Simulation summary

Q: What does LAK give for the neutral Si vacancy (site 5 of 5) in gamma-Ni31Si12 (periodic cell with 43 atoms)?
A: The density of states within about 0.4 eV of the Fermi energy is 0.726 states/eV per atom.

Task: estimate the r2SCAN meta-GGA result for the neutral Ta vacancy in Co2MnTa (Fm-3m) (periodic cell with 32 atoms).
Answer: density of states within about 0.4 eV of the Fermi energy 0.499 states/eV per atom, electron spin polarization in an energy window around EF 47.07 %, net spin magnetic moment per cell 43.74 μB and maximum spin magnetic moment on a single atom 3.586 μB

Q: What does r²SCAN+D3(BJ) give for the neutral Se vacancy (next to 2 Hf and 1 Ti) in Hf3Se6Te2Ti (P2/m) (periodic cell with 24 atoms)?
A: The density of states within about 0.4 eV of the Fermi energy is 0.432 states/eV per atom.

Q: What does r2SCAN meta-GGA give for the neutral Mo vacancy (site 3 of 3) in Mo3S5Se3V (P3m1) (periodic cell with 36 atoms)?
A: The density of states within about 0.4 eV of the Fermi energy is 0.245 states/eV per atom, the electron spin polarization in an energy window around EF is -11.69 %, the net spin magnetic moment per cell is 2.971 μB and the maximum spin magnetic moment on a single atom is 0.986 μB.

Task: estimate the DFT (PBEsol) result for C6CrTa3Ti2 (C2/m).
Answer: density of states within about 0.4 eV of the Fermi energy 0.361 states/eV per atom, electron spin polarization in an energy window around EF 10.98 % and maximum spin magnetic moment on a single atom 1.434 μB

Q: What does DFT-LDA give for a neutral native Cr interstitial in CCrMo (P3m1) (periodic cell with 27 atoms)?
A: The density of states within about 0.4 eV of the Fermi energy is 0.754 states/eV per atom.

Q: What does DFT (PBEsol) give for the neutral W vacancy (14-fold site) in CrMoW (P3m1) (periodic cell with 36 atoms)?
A: The density of states within about 0.4 eV of the Fermi energy is 0.724 states/eV per atom.

Task: estimate the DFT (PBEsol) result for a Fe-on-Zn substitution in N3Sc4Zn (P6_3/mmc) (16.7% Fe-doped).
Answer: density of states within about 0.4 eV of the Fermi energy 0.434 states/eV per atom, electron spin polarization in an energy window around EF -18.05 %, net spin magnetic moment per cell 2.484 μB and maximum spin magnetic moment on a single atom 2.376 μB

Q: What does r2SCAN meta-GGA give for the neutral Ta vacancy (site 3 of 3) in As2P3Ta5 (P-6m2) (periodic cell with 30 atoms)?
A: The density of states within about 0.4 eV of the Fermi energy is 0.444 states/eV per atom.

Q: What does HSE06 hybrid DFT give for IrSnU (P-62m)?
A: The density of states within about 0.4 eV of the Fermi energy is 0.256 states/eV per atom, the electron spin polarization in an energy window around EF is 30.66 % and the maximum spin magnetic moment on a single atom is 1.970 μB.

Q: What does r2SCAN meta-GGA give for an In-on-Au substitution (next to 8 Au and 2 Zn) in Au11BaZn (C2/m) (9.09% In-doped)?
A: The density of states within about 0.4 eV of the Fermi energy is 0.240 states/eV per atom.

Q: What does DFT (PBEsol) give for C2Nb4PZn (P-6m2)?
A: The density of states within about 0.4 eV of the Fermi energy is 0.329 states/eV per atom.

Task: estimate the r²SCAN+SOC result for a La-on-Y substitution in CrB-type yttrium monosilicide (1 of 16 replaced).
Answer: density of states within about 0.4 eV of the Fermi energy 0.511 states/eV per atom

Task: estimate the HISS result for a neutral Sc vacancy (6-fold site) in Sc3C2Sb (P63/mmc) (36-atom cell) (remark: doubtful: the average over energy may be far from the value at the Fermi level itself, and can even change the other way).
Answer: density of states within about 0.4 eV of the Fermi energy 0.399 states/eV per atom

Q: What does r²SCAN+SOC give for La2Ru2Ir2AsP3 (C2)?
A: The density of states within about 0.4 eV of the Fermi energy is 0.450 states/eV per atom and the mixing energy relative to LaRuIrAs2 and LaRuIrP2 in the I-4m2 structure is -2.096 meV/atom.

Task: estimate the DFT (PBEsol) result for CuO2Zn (P3m1).
Answer: density of states within about 0.4 eV of the Fermi energy 0.772 states/eV per atom, G_Hill 30.65 GPa, Young's modulus E in the Hill approximation 85.97 GPa, stiffness matrix element C11 193.9 GPa, stiffness matrix element C12 131.8 GPa and stiffness matrix element C13 113.2 GPa

Q: What does r2SCAN meta-GGA give for an Ag-on-Ir substitution in AlCa2GaIr2 (C2/c) (1 of 8 replaced)?
A: The density of states within about 0.4 eV of the Fermi energy is 0.419 states/eV per atom.

Q: What does rev-vdW-DF2 give for a neutral Ti-on-W antisite (next to 8 W) in TiW3 (Fm-3m) (periodic cell with 32 atoms)?
A: The density of states within about 0.4 eV of the Fermi energy is 0.916 states/eV per atom.

Task: estimate the WC result for a Cd-on-Hf substitution in delta-hafnium nitride (12.5% Cd-doped).
Answer: density of states within about 0.4 eV of the Fermi energy 0.284 states/eV per atom

Q: What does DFT (PBEsol) give for NbRhP (Pnma)?
A: The density of states within about 0.4 eV of the Fermi energy is 0.633 states/eV per atom.

Q: What does r2SCAN meta-GGA give for Al8Ga3La3 (Immm)?
A: The density of states within about 0.4 eV of the Fermi energy is 0.323 states/eV per atom.

Q: What does MS-PBEl give for iron monosilicide (FeSi) (Pm-3m)?
A: The density of states within about 0.4 eV of the Fermi energy is 0.284 states/eV per atom.

Q: What does HSE06 hybrid DFT give for a Pt-on-Pd substitution (6-fold site) in La6Pd13Zn4 (Im-3m) (1 of 26 replaced)?
A: The density of states within about 0.4 eV of the Fermi energy is 0.325 states/eV per atom.

Q: What does HISS give for a Se-on-Ir substitution in rutile iridium oxide (12.5% Se-doped)?
A: The density of states within about 0.4 eV of the Fermi energy is 0.187 states/eV per atom.